Computed values

r²SCAN predicts that YFeC in Pnma has an energy above the convex hull of competing phases of 179 meV atom⁻¹ and a density of states at the Fermi energy of 0.04 per eV per atom.

r²SCAN+rVV10 gives the (10-11) surface of CsRb2TlAt4 in R-3m a surface energy γ of 0.26 J m⁻².

r²SCAN+DMFT at 600 K with a fixed double counting gives Hf3Co4Ru2Sn3 in I4/mmm (double counting: fixed, bands: r2scan, kelvin: 600) a smaller of the magnetic-ion shares of the valence and conduction band edge states in DMFT, taken as 0 when no gap exists or a wide band sets it of 0.00 %.

r²SCAN gives Sc2(CN2)3 in R-3c a heat of formation of -0.86 eV per atom.

r²SCAN gives Mg4Mn3Ga3 in Im-3 a magnetization M of 0.00 Bohr magnetons per atom.

r²SCAN predicts that K2MgNbTe4 in I-42m has a ρ_calc of 4.23 g/cc, a cohesive energy of 3.23 eV per atom and a density of states at the Fermi energy of 0.352 per eV per atom.

r²SCAN+U predicts that ZnAlCrO4 (121) in Imma (remark: may be polar) has a surface energy γ of 1.93 J m⁻².

r²SCAN gives spinel Cu2GeO4 in I41/amd a magnetization M of 0.00 Bohr magnetons per atom.